formula & symmetry & system & method & result \\
\hline
AlBiO$_{3}$ & R3m & +1.5% biaxial strain in the (0001) plane & PBE+D3(BJ) & m$_{h}$* (harmonic average over directions) 1.399 m₀; energy relative to the unstrained structure 5.199 meV/atom; average in-plane stress (σ$_{xx}$ + σ$_{yy}$)/2 (tensile > 0) 5.193 GPa \\
InSc$_{2}$YN$_{4}$ & P1 & - & DFT (PBE) & calculated E$_{g}$ (direct) 0.786 eV \\